DFT results

[r2SCAN+D3(BJ)] AlGaIn₂Se₆ (#160), -0.75% uniaxial deformation along [112̄0]: cell volume per atom = 25.3 A^3/atom
[PET-OMAD-S (machine-learned potential)] Zr4Li (C2/m): cell volume per atom = 20.6 A^3/atom